crystal  system  theory  remark  result
reaction Ni(CH2CHCH2)(Cp)* → Ni(Cp)* + CH2CHCH2* on Ni-terminated δ-Ni2Si(100) (axes b < a < c) precovered with 2.9 N(CH3)2 per nm²  1.05 nm² surface supercell  harmonic transition-state theory on RPBE//rev-vdW-DF2  the surface itself rearranges; the layer rearranges into a higher form than its reference, and a lower one may exist; may be too fast, as any rise to the separated fragments isn't counted  log₁₀ of the reaction probability per gas-surface collision at 300 °C, without blocking by the layer -26.4
the reaction Ti(CH3CH(CH3)O)4* → Ti(CH3CH(CH3)O)3(CH3C(CH3)O)* + H* on Si-terminated C54-TiSi2(111) precovered with 7.7 Cl per nm²  1.82 nm² cell  harmonic transition-state theory on optB88-vdW//rev-vdW-DF2  the same calculation in rev-vdW-DF2 missed its lab check on clean surfaces' barriers; the surface itself rearranges; the layer rearranges into a higher form than its reference, and a lower one may exist; may include a further rebuilding of the surface; any barrier to entering the layer is left out; may be too fast, as any rise to the separated fragments isn't counted  log₁₀ of the reaction probability per gas-surface collision at 300 °C, without blocking by the layer -10.2
transfer of one chlorine atom from SiH₂Cl₂* to the surface, leaving SiH₂Cl*, on NiSi(111) (Ni/Si-terminated, 8.6 preadsorbed CO/nm²)  1.16 nm² surface supercell  harmonic transition-state theory on r2SCAN+rVV10//rev-vdW-DF2  the same calculation in rev-vdW-DF2 missed its lab check on clean surfaces' barriers; the barrier may be too high, as the path starts above the reactants' lowest state; the layer rearranges into a higher form than its reference, and a lower one may exist  log₁₀ of the reaction probability per gas-surface collision at 300 °C, without blocking by the layer -27.9
reaction Al(CH3)2Cl* → Al(CH3)Cl* + CH3* on Al-terminated γ-TiAl(110) precovered with 8.8 Cl per nm²  1.37 nm² surface supercell  harmonic transition-state theory on rev-vdW-DF2  this method missed its lab check on clean surfaces' barriers; the layer has a lower arrangement that the search missed; the barrier may be far too high, as the path may not begin at the reactant's lowest pose; the saddle has no imaginary mode on a rigid slab; the surface itself rearranges; counts from the reactant's rearranged layer; the top may be too high, as its layer is in a higher form than the reactant's; the search may have missed a lower arrangement of the layer; may include a further rebuilding of the surface; the layer is metastable; the saddle is mainly another motion than the bond's breaking; may be too fast, as any rise to the separated fragments isn't counted  log₁₀ of the reaction probability per gas-surface collision at 300 °C, without blocking by the layer -19.3
reaction Sc(N(CH3)2)3* → Sc(CH3NCH2)(N(CH3)2)2* + H* on Al/Sc-terminated Al3Sc(111) precovered with 15.3 Al per nm²  2.03 nm² surface supercell  harmonic transition-state theory on rev-vdW-DF2  this method missed its lab check on clean surfaces' barriers; the barrier may be far too high, as the path may not begin at the reactant's lowest pose; the surface itself rearranges; only an estimate, as no saddle converged; may be too fast, as any rise to the separated fragments isn't counted  reactive sticking coefficient at 300 °C (log10) 0.0
reaction Ru(cymene)(tmm)* → Ru(CH2C(CH)CH2)(cymene)* + H* on Ru(0001) precovered with 1.9 tmm per nm²  1.59 nm² cell, cymene: p-cymene, tmm: trimethylenemethane  harmonic transition-state theory on optB88-vdW//rev-vdW-DF2  the same calculation in rev-vdW-DF2 missed its lab check on clean surfaces' barriers; the barrier may be too low, as DFT didn't follow the whole path; any barrier to entering the layer is left out; may be too fast, as any rise to the separated fragments isn't counted  log₁₀ of the reaction probability per gas-surface collision at 300 °C, without blocking by the layer -0.1
elementary step Al(C₂H₅)₃* ⟶ Al(C₂H₅)₂* + C₂H₅* on Al₃Ta(110) (Al termination) precovered with 7.2 CH₃/nm²  1.4 nm² surface supercell  harmonic transition-state theory on r2SCAN+rVV10//rev-vdW-DF2  the same calculation in rev-vdW-DF2 missed its lab check on clean surfaces' barriers; the layer has a lower arrangement that the search missed; only an estimate, as no saddle converged; may be too fast, as any rise to the separated fragments isn't counted  log₁₀ of the reaction probability per gas-surface collision at 300 °C, without blocking by the layer -15.7
elementary step SiH₃CH₃* ⟶ CH₃* + SiH₃* on TaSi₂(10-12) (Si termination) precovered with 3.9 N(CH₃)₂/nm²  1.53 nm² surface supercell  harmonic transition-state theory on rev-vdW-DF2  this method missed its lab check on clean surfaces' barriers; the layer rearranges into a higher form than its reference, and a lower one may exist; only an estimate, as no saddle converged  log₁₀ of the reaction probability per gas-surface collision at 300 °C, without blocking by the layer -22.4
scission of surface-bound CH₃OH into surface-bound CH₃ and OH on Ir(211) predosed with F to 12.8 atoms/nm²  1.09 nm² surface supercell  harmonic transition-state theory on r2SCAN+rVV10//rev-vdW-DF2  the same calculation in rev-vdW-DF2 missed its lab check on clean surfaces' barriers; the barrier may be far too high, as the path may not begin at the reactant's lowest pose; any barrier to entering the layer is left out  log₁₀ of the reaction probability per gas-surface collision at 300 °C, without blocking by the layer -7.3
reaction Ru(C6H6)(chd)* → Ru(chd)* + C6H6* on Al-terminated RuAl(100) precovered with 22.3 Ru per nm²  1.61 nm² cell, chd: 1,3-cyclohexadiene  harmonic transition-state theory on r2SCAN+rVV10//rev-vdW-DF2  the same calculation in rev-vdW-DF2 missed its lab check on clean surfaces' barriers; the saddle has no imaginary mode on a rigid slab; the program warned about an electronic state; the search may have missed a lower arrangement of the layer; an earlier saddle may be higher; may be too fast, as any rise to the separated fragments isn't counted  reactive sticking coefficient at 300 °C (log10) 0.0
Si₂H₆* → SiH₃SiH₂* + H* on tetragonal MoSi₂(112), Si-terminated, 9.7 CO nm⁻² precoverage  1.24 nm² surface supercell  harmonic transition-state theory on rev-vdW-DF2  this method missed its lab check on clean surfaces' barriers; the layer has a lower arrangement that the search missed; the surface itself rearranges; the layer rearranges into a higher form than its reference, and a lower one may exist; may include a further rebuilding of the surface; a lower path may have been missed; any barrier to entering the layer is left out  log₁₀ of the reaction probability per gas-surface collision at 300 °C, without blocking by the layer -21.5
reaction MoH2(EtCp)2* → MoH(EtCp)2* + H* on Mo(110) precovered with 9.1 NH per nm²  1.75 nm² surface supercell  harmonic transition-state theory on rev-vdW-DF2  this method missed its lab check on clean surfaces' barriers; the layer has a lower arrangement that the search missed; the barrier may be far too high, as the path may not begin at the reactant's lowest pose; may be too fast, as any rise to the separated fragments isn't counted  log₁₀ of the reaction probability per gas-surface collision at 300 °C, without blocking by the layer 0.0
reaction Al(N(CH₃)₂)2(Cp)* → Al(N(CH₃)₂)(Cp)* + N(CH₃)₂* on Al-terminated NiAl(100)  -  harmonic transition-state theory on r2SCAN+rVV10//rev-vdW-DF2  the same calculation in rev-vdW-DF2 missed its lab check on barriers  reactive sticking coefficient at 300 °C (log10) 0.0
the reaction SiH3N(CH3)2* → N(CH3)2* + SiH3* on Ru/Si-terminated CsCl-type RuSi(110) precovered with 12.3 O per nm²  0.97 nm² cell  harmonic transition-state theory on r2SCAN+rVV10//rev-vdW-DF2  the same calculation in rev-vdW-DF2 missed its lab check on clean surfaces' barriers; the surface itself rearranges; counts from the reactant's rearranged layer; the top may be too high, as its layer is in a higher form than the reactant's; the search may have missed a lower arrangement of the layer; may include a further rebuilding of the surface; may be too fast, as any rise to the separated fragments isn't counted  log₁₀ of the reaction probability per gas-surface collision at 300 °C, without blocking by the layer -22.6
reaction Cu(Me-amd)* → Cu* + Me-amd* on Al-terminated θ-CuAl2(001) precovered with 2.7 CH3CH(CH2)CH3 per nm²  1.46 nm² cell, Me-amd: N,N'-dimethylacetamidinate  harmonic transition-state theory on RPBE//rev-vdW-DF2  the saddle has no imaginary mode on a rigid slab; the surface itself rearranges; the search may have missed a lower arrangement of the layer; may be too fast, as any rise to the separated fragments isn't counted  log₁₀ of the reaction probability per gas-surface collision at 300 °C, without blocking by the layer 0.0
PtCl₂(CO)₂* → PtCl(CO)₂* + Cl* on Si-terminated PtSi(011) (b < a < c) with 17.7 Pt nm⁻² preadsorbed  1.58 nm² surface supercell  harmonic transition-state theory on RPBE//rev-vdW-DF2  the surface itself rearranges; may be too fast, as any rise to the separated fragments isn't counted  reactive sticking coefficient at 300 °C (log10) 0.0
reaction Si2H6* → 2 SiH3* on Si-terminated CoSi2(111) precovered with 3.4 acac per nm²  1.49 nm² cell, acac: acetylacetonate  harmonic transition-state theory on RPBE//rev-vdW-DF2  the layer has a lower arrangement that the search missed; the barrier may be too high, as the path starts above the reactants' lowest state; the surface itself rearranges; the layer rearranges into a higher form than its reference, and a lower one may exist; the barrier may be too low, as DFT didn't follow the whole path  log₁₀ of the reaction probability per gas-surface collision at 300 °C, without blocking by the layer -28.6
the reaction CH3CH2OH* → CH3CHOH* + H* on Rh(111) precovered with 3.0 CH2CHCH2 per nm²  1.01 nm² cell  harmonic transition-state theory on RPBE//rev-vdW-DF2  any barrier to entering the layer is left out  log₁₀ of the reaction probability per gas-surface collision at 300 °C, without blocking by the layer -15.5
reaction NiCp(NO)* → Ni(Cp)* + NO* on Si-terminated NiSi2(111) precovered with 7.8 Cl per nm²  1.15 nm² surface supercell  harmonic transition-state theory on optB88-vdW//rev-vdW-DF2  the same calculation in rev-vdW-DF2 missed its lab check on clean surfaces' barriers; the surface itself rearranges; the layer rearranges into a higher form than its reference, and a lower one may exist; any barrier to entering the layer is left out; only an estimate, as no saddle converged; may be too fast, as any rise to the separated fragments isn't counted  log₁₀ of the reaction probability per gas-surface collision at 300 °C, without blocking by the layer -9.1
the reaction Si2H6* → SiH3SiH2* + H* on Si-terminated Mo3Si(110) precovered with 17.7 F per nm²  1.35 nm² cell  harmonic transition-state theory on RPBE//rev-vdW-DF2  the surface itself rearranges; the layer rearranges into a higher form than its reference, and a lower one may exist  log₁₀ of the reaction probability per gas-surface collision at 300 °C, without blocking by the layer -35.1
reaction Al(CH₃)₃* → Al(CH₃)₂* + CH₃* on Al/Ir-terminated IrAl(110) precovered with 7.8 CH₃ per nm²  1.02 nm² surface supercell  harmonic transition-state theory on rev-vdW-DF2  this method missed its lab check on clean surfaces' barriers; the surface itself rearranges; the layer rearranges into a higher form than its reference, and a lower one may exist; getting through the layer probably has a higher barrier; no saddle was found on the path  log₁₀ of the reaction probability per gas-surface collision at 300 °C, without blocking by the layer -18.7
H loss from adsorbed Si₂H₆ to give SiH₃SiH₂* and H* on the Co/Si termination of CoSi(100) after preadsorption of 8.5 Cl atoms nm⁻²  1.17 nm² surface supercell  harmonic transition-state theory on RPBE//rev-vdW-DF2  the layer rearranges into a higher form than its reference, and a lower one may exist  log₁₀ of the reaction probability per gas-surface collision at 300 °C, without blocking by the layer -25.5
Ti(CH₃)Cl₃* → TiCl₃* + CH₃* on H-precovered, Al-terminated Al₃Ti(110) (17.1 H/nm²)  1.4 nm² surface supercell  harmonic transition-state theory on optB88-vdW//rev-vdW-DF2  the same calculation in rev-vdW-DF2 missed its lab check on clean surfaces' barriers; the saddle has no imaginary mode on a rigid slab; the layer rearranges into a higher form than its reference, and a lower one may exist; the search may have missed a lower arrangement of the layer; any barrier to entering the layer is left out; may be too fast, as any rise to the separated fragments isn't counted  log₁₀ of the reaction probability per gas-surface collision at 300 °C, without blocking by the layer 0.0
the reaction NbF5* → NbF4* + F* on Si-terminated NbSi2(10-12) precovered with 3.3 N(CH3)2 per nm²  1.53 nm² cell  harmonic transition-state theory on RPBE//rev-vdW-DF2  the surface itself rearranges; the search may have missed a lower arrangement of the layer; may be too fast, as any rise to the separated fragments isn't counted  log₁₀ of the reaction probability per gas-surface collision at 300 °C, without blocking by the layer -13.1